Simulation summary

Compound	Symmetry	Case	Theory	Remark	Result
Cs$_{2}$Cd$_{2}$AsBi	No. 99	neutral missing arsenic atom, 24-atom cell, from the pure elements	hybrid DFT (HSE06)	doubtful: it includes the strain energy of another functional's geometry	energy of formation 2.31 eV
W$_{4}$MoC$_{5}$	No. 187	oxygen dopant on a carbon site (site 1 of 3), 20% O	DFT (r2SCAN)	-	a 2.887 Å; cell parameter along the c axis 15.64 Å; average distance from the dopant site to its 6 nearest neighbors 2.433 Å; relative change in volume per atom 8.569 %
SrOs$_{2}$O$_{6}$(10$\bar{1}$1) slab	No. 162	10.2 Å film	hybrid DFT (HSE06)	-	CBM depth below vacuum 4.49 eV
HfCo2Al5	I4/mmm	-	DFT (PBEsol)	-	compression modulus 136 GPa
PbTl2OsO6	R-3	Zr substituting for Tl, 1 in 6	Hartree-Fock	doubtful	total spin magnetic moment of the cell 1 μ_B; maximum local spin moment 2.667 μ_B
Sr2Pd4ZnP3	C222	Au substituting for Pd (site 1 of 3), 1 in 12	DFT (PBEsol)	-	substitutional energy 0.75 eV
CmO$_{2}$(111) slab	No. 225	9.3 Å film	LDA+U	doubtful	work function 6.06 eV
In$_{5}$GaSb$_{6}$	No. 25	tin dopant on an indium site (site 1 of 3), 1 in 20	PET-OMAD-S (machine-learned potential)	-	substitutional energy 0.22 eV
Sr2LaTe3	-	(11-20) film, about 9 Å thick ({110} on the underlying cubic axes), with Ba for the outermost Sr	HISS+SOC	doubtful: this k-mesh is coarse for a metal	work function 2.51 eV
Ta3Al2	P4/mbm	(100) surface, 6.9 Å film	WC	-	work function 4.36 eV
Ti$_{2}$Ag	No. 139	lithium dopant on a silver site, 1 in 9	SG4	doubtful: it includes the strain energy of another functional's geometry	substitutional energy 0.53 eV
Ag$_{2}$Zn$_{2}$AlGaTe$_{6}$	No. 1	-	DFT (PBEsol)	doubtful: the gap is so narrow that the bands may be inverted	harmonic average of the effective mass of holes over crystal directions 0.589 m₀